DFT results

unpassivated silicon (100) in the p(2×2) tilted-dimer structure, N atom (bonded to 2 C and Hf, and to Si of the surface; one of 2 alike) of intact adsorbed HfCp(NMe2)3, adsorbed at a surface density of 0.85 × 10¹⁴ per cm²; PBEsol ΔSCF on r²SCAN+rVV10 geometries (remark: its lab check passed, but had no case like this; partly dissociated, with a bond stretched by over 18%); binding energy Eb of the nitrogen 1s level with respect to the vacuum level of the surface without adsorbates (calibrated to one measured line) 404.62 eV
Hf0.5Zr0.5O2:Er (Pca2₁, 6.25% cation-site substitution, 1.56% of O sites vacant for charge balance), biaxially strained (-2%) (001) film, one Hf15Zr15Er2O63 special quasi-random supercell, monodomain state, direction 1 the long axis and direction 3 the polar axis, with P measured from fluorite; r²SCAN (remark: not checked against measurements); d33,f (clamped film, out-of-plane) -1.62 pm/V
gas-phase ion-pair formation e⁻ + nPr → C2H5⁺ + CH2⁻ + e⁻, parent molecule: propyl radical; CCSD(T)//ωB97X-D3(BJ) (remark: not checked against measurements); thermochemical onset at 0 K 11.60 eV
quartz (silicon(IV) oxide) (No. 154), (N_{O}–Mg_{Si}) defect complex, C1-symmetric defect with net charge -1; PBEsol at r²SCAN's lattice; N–Si bond length at the defect 1.749 angstrom
gaseous Fe(CO)3(NCMe), name: (acetonitrile)tricarbonyliron; ωB97M-V//ωB97X-D3(BJ) (remark: not checked against measurements; a ground state's spin is unsure); first adiabatic ionization energy 5.84 eV
an isolated pair of neutral Ni and Bi atoms, lowest electronic state found, spin-unrestricted; scalar-relativistic ωB97M-V (remark: unlike r2SCAN's); N↑ − N↓ at 0.35 Å separation 5; N↑ − N↓ at 2 Å separation 3
gas-phase ion-pair formation e⁻ + BCl(NMe2)2 → BCl(NMe2)⁺ + NMe2⁻ + e⁻; B2GP-PLYP-D3(BJ)//ωB97X-D3(BJ) (remark: not checked against measurements); thermochemical onset at 0 K 10.59 eV
gaseous CoF, name: cobalt monofluoride; ωB97M-V//ωB97X-D3(BJ) (remark: a ground state's spin is unsure; spin-contaminated); energy of the relaxed cation relative to the cation at the neutral geometry -0.07 eV; energy of the relaxed anion relative to the anion at the neutral geometry -0.05 eV
C2H4N4 molecule in water, singlet, protonated at ring N; ligand, in any protonation state: 3-amino-1,2,4-triazole; ωB97M-V/SMD//B3LYP-D4 with no outer waters; HOMO energy -8.644 eV; LUMO energy (may be a diffuse state) 1.263 eV; ΔE_solv (continuum model) -58.5 kJ/mol; total dipole moment 2.88 D
H-covered Si0.75Ge0.25(001) 2×1 surface, epitaxially strained by −1.0% to match Si, reaction H* + H* → H2(g) (recombinative desorption) at the two atoms of one dimer (Si-H and Si-H), 2.36 nm² surface cell; r²SCAN+rVV10 (remark: not checked against measurements; one random arrangement of the alloy); reaction energy to the separated products 2.18 eV; reaction energy, final state = products on the surface before desorption 2.14 eV; desorption energy of the volatile product 0.05 eV
amorphous Ga-Zn-O with Ga:Zn = 1:1, Zn atom (bonded to 4 O; 2.94 Å from the defect) at interstitial H (charge +1; as a hydroxyl; nearest metals Zn at 2.4 Å, Zn at 2.4 Å, Zn at 2.5 Å, Ga at 2.6 Å and Ga at 2.7 Å); LAK on r²SCAN geometries (remark: such values missed their lab check; a learned potential made the glass; includes a lasting rearrangement of the glass); ⁶⁷Zn NQCC (C_Q) 20.9 MHz
bare cubic TaN(100), distorted, surface Ta atom (bonded to 5 N, and to C of the adsorbate; 0.6 Å below the adsorbate-free surface's top heavy atom; one of 2 alike) beside intact adsorbed acetylacetone (enol), coverage 0.65 per nm²; r²SCAN ΔSCF on r²SCAN+rVV10 geometries (remark: its lab check passed, but had no case like this; the thin slab distorts; the surface is metastable, as it has a lower form; the slab is probably too thin, so it may be 0.4 eV off; at best metastable, as a reacted form is lower); Ta 4f7/2 relative binding energy (substrate line set to zero) -0.20 eV; Ta 4f7/2 initial-state shift vs. the substrate line -0.30 eV; final-state component of the Ta 4f7/2 CLS (referenced to the substrate line) 0.10 eV
orthorhombic nickel monosilicide (NiSi) (No. 62), unsupported 1.17-nm-thick nanosheet with (010) faces, made, thickness: 7 atomic layers, top-side adsorbate: ordered O at 3.5 atoms/nm², temperature: 300 K, transport direction: [001]; PBEsol on rescaled r²SCAN geometries (remark: not checked against measurements); G_ball/W (ΔEF = -0.2 eV) 4.73 G₀/nm; G_ball/W (ΔEF = -0.1 eV) 5.20 G₀/nm; G_ball/W (ΔEF = +0.1 eV) 5.48 G₀/nm; G_ball/W (ΔEF = +0.2 eV) 5.09 G₀/nm
H2S on clean amorphous InGaZnO4, adsorbed as the whole molecule, 0.86 per square nanometre; r²SCAN+rVV10 (remark: one small patch, and a learned potential made the glass; at best metastable, as a reacted form is lower in r2SCAN+rVV10); E_def,surf 0.23 eV; adsorbate preparation energy 0.02 eV; interaction energy (E_int) of the distorted fragments, adsorbate and surface -1.16 eV; Ec^nl contribution to E_ads -0.20 eV; change in zero-point vibrational energy on adsorption 0.08 eV; ω_max of the adsorbate (harmonic) 2608 cm-1
amorphous oxide with a metal composition of In:Ga:Zn = 1:3:2, O atom (bonded to 2 Ga and 2 Zn at 1.86 to 2.11 Å), defect-free quenched configuration #4; HSE06 on r²SCAN geometries (remark: such values missed their lab check; a learned potential made the glass); C_Q (e²qQ/h) of ¹⁷O -2.23 MHz
(10-10) surface of AlN with one NH2 group bound to each outermost aluminum atom and one hydrogen atom to each outermost nitrogen atom, surface N atom (bonded to 3 Al, and to Hf of the adsorbate; 1.8 Å below the adsorbate-free surface's top heavy atom) beside the adsorbed product of the step N-H* + N-Hf(NH2)3* → (N)2Hf(NH2)2* + NH3 (earlier: HfCl4 binds at N-H and loses Cl as HCl, then NH3 replaces the grafted group's Cl with NH2, releasing HCl (three times)), adsorbed at a surface density of 1.08 × 10¹⁴ per cm²; PBEsol ΔSCF on r²SCAN+rVV10 geometries (remark: its lab check passed, but had no case like this; the product may have lower forms); binding energy Eb of the nitrogen 1s level with respect to the vacuum level of the surface without adsorbates (calibrated to one measured line) 400.70 eV; N 1s relative binding energy (substrate line set to zero) -0.24 eV
gaseous VCp2, name: bis(cyclopentadienyl)vanadium; ωB97M-V without VV10//ωB97X-D3(BJ) (remark: not checked against measurements); isotropic static electronic polarizability 19.0 Å3
hexagonal La2O3 (P-3m1), Ru migration by the interstitial mechanism, path: the lowest for long-range travel within one plane, charge +1; HSE (remark: the supercell may bias an open shell's anisotropy; not checked against measurements); minimum eigenvalue of ΔPij = Pij(saddle) − ⟨Pij(ground state)⟩, averaged over orientations, P being the elastic dipole tensor (positive for expansion) 5.0 eV; ΔP2 (ΔP1 ≤ ΔP2 ≤ ΔP3), principal values of the saddle-point elastic dipole minus the orientation-averaged ground-state dipole, positive = expansive 8.2 eV; highest principal value of the activation elastic dipole tensor (saddle point minus orientation-averaged ground state, positive for expansion) 18.4 eV
cubic tantalum(IV) carbide (TaC) (No. 225), O bound to the Ta vacancy, O coordinated to 5 Ta, host C in off-lattice positions, vacancy formation energy included, O referenced to O2 gas and removed Ta to elemental Ta; r²SCAN (remark: not checked against measurements); E_sol (no ZPE) 2.54 eV; E_sol (with ZPE) 2.55 eV
gas-phase formation of Mo(HCOO)Cl3 and HCl from MoCl4 and HCOOH by protonolysis; transition-state theory with Eckart tunneling on PBE0-D3(BJ)//ωB97X-D3(BJ) (remark: the same calculation in ωB97M-V missed its lab check on rates); log₁₀ of the rate coefficient in cm³ molecule⁻¹ s⁻¹ at 100 °C in the high-pressure limit -17.9; log₁₀ of the rate coefficient in cm³ molecule⁻¹ s⁻¹ at 200 °C in the high-pressure limit -16.9; log₁₀ of the rate coefficient in cm³ molecule⁻¹ s⁻¹ at 300 °C in the high-pressure limit -16.3; log₁₀ of the rate coefficient in cm³ molecule⁻¹ s⁻¹ at 400 °C in the high-pressure limit -15.7
an isolated pair of neutral He and Pd atoms, lowest electronic state found, relative to the separate atoms; scalar-relativistic PBE0 (remark: not checked against measurements); interaction energy ΔE_int at 1.3 Å 2.850 eV; interaction energy ΔE_int at 1.4 Å 1.612 eV; interaction energy ΔE_int at 1.5 Å 0.897 eV; interaction energy ΔE_int at 1.6 Å 0.493 eV; interaction energy ΔE_int at 1.8 Å 0.148 eV; interaction energy ΔE_int at 2 Å 0.048 eV
amorphous Al2O3 with 7.2 OH per nm², Cl atom (bonded to Mo; accepting 2 H bonds from O; one of 4 alike) of intact adsorbed MoOCl4, coverage 0.90 per nm²; HSE06 ΔSCF on r²SCAN+rVV10 geometries (remark: not checked against measurements; one small patch, and a learned potential made the glass; the surface is metastable, as it has a lower form; less sure, as electrons probably drifted into a level that the hole pulls down); Cl 2p3/2 binding energy minus that of Cl bonded to Mo in gaseous MoOCl4 -1.58 eV
a free-standing (001) film of 2 cation layers cut from polar orthorhombic (Pca21) Hf0.5Zr0.5O2, polar axis c, Hf and Zr in alternate planes, with 2 H2O taken up on each face per 26 Å² cell; r²SCAN on r²SCAN+rVV10 geometries (remark: the same calculation in r2SCAN+rVV10 missed its lab check; includes the effect of the field from its faces' net charge; it may have no barrier to the lower form; rough, as the bare film leaves this phase; only metastable); adsorption energy per H2O relative to the bare film (negative if favorable) -1.218 eV
cubic magnesium monoxide (MgO) (No. 225), Ba_{Mg} center, neutral, defect concentration 1 × 10²⁰ cm⁻³; PBEsol (partly with r²SCAN force constants) + T-matrix and Boltzmann transport (remark: the same calculation in r2SCAN missed its lab check); average rate of phonon scattering by defects at 2 THz 5.2 ns⁻¹; average rate of phonon scattering by defects at 3 THz 340 ns⁻¹; average rate of phonon scattering by defects at 4 THz 120 ns⁻¹; average rate of phonon scattering by defects at 6 THz 78 ns⁻¹; average rate of phonon scattering by defects at 8 THz 170 ns⁻¹; average rate of phonon scattering by defects at 12 THz 260 ns⁻¹